- TiTaWVC2 (space group Pm), +0.75% uniaxial strain along [100]: DFT-r2SCAN electronic density of states near the Fermi level (within about 0.4 eV) 0.402 states/eV per atom, E(ε) − E(0) 0.803 meV/atom, stress along the uniaxial loading direction (positive for tension) 2.930 GPa
- PtCo2NiSi8 (space group P4/mmm), at 4 GPa: DFT-PBEsol electronic density of states near the Fermi level (within about 0.4 eV) 0.222 states/eV per atom